Computed values

formula; symmetry; case; functional; remark; ²⁹Si isotropic hyperfine coupling constant [MHz]; silicon-29 dipolar hyperfine coupling constant (A∥ − A_iso)/2 [MHz]
3C-SiC; F-43m; Fe substitutional on Si (FeSi), 3C polytype, charge +2, spin 1, about Td symmetry, nucleus: Si with 4 C at 1.87 to 1.92 Å, 3.11 Å from the atom with the most spin, mean of 12 alike; DD-PBE0 on HSE06 geometries; "may be spin-contaminated; the isotropic part lacks core polarization"; -12.1; -1.37
diamond cubic Si; Fd-3m; O-Se pair (O_i–Se_Si), charge +1, spin 1/2, about Cs symmetry, nucleus: Si with 3 Si at 2.34 Å and 1 Se at 2.43 Å, 4.22 Å from the atom with the most spin; HSE06; "probably depends on the cell's size; the isotropic part lacks core polarization"; -5.62; -7.07
beta-Si3N4; P63/m; Ge on Si's site next to Mg on Si's site, charge -1, spin 1/2, about Cs symmetry, nucleus: Si with 4 N at 1.73 to 1.74 Å, 3.31 Å from the atom with the most spin, mean of 2 alike; HSE06; the isotropic part lacks core polarization; 3.02; -0.57
zinc-blende Si0.5Ge0.5; F-43m; Mn in an interstitial position (Mn_i), an ordered alloy, charge +2, spin 5/2, about Td symmetry, nucleus: Si with 4 Ge at 2.40 to 2.47 Å and 1 Mn at 2.51 Å, 2.51 Å from the atom with the most spin, mean of 4 alike; HSE06; the isotropic part lacks core polarization; 3.64; 0.87
α-quartz SiO2; -; S-C pair (SO–CO), charge +1, spin 1/2, about C1 symmetry, nucleus: Si with 3 O at 1.60 to 1.64 Å and 1 C at 1.86 Å, 1.86 Å from the atom with the most spin; PBEsol on HSE06 geometries; the isotropic part lacks core polarization; 24.4; -2.24
HfSiO4; I41/amd; Ti on Hf's site next to a vacancy of O, charge -1, spin 1/2, about Cs symmetry, nucleus: Si with 3 O at 1.68 to 1.69 Å, 3.37 Å from the atom with the most spin; r2SCAN on HSE06 geometries; the isotropic part lacks core polarization; 44.1; 1.51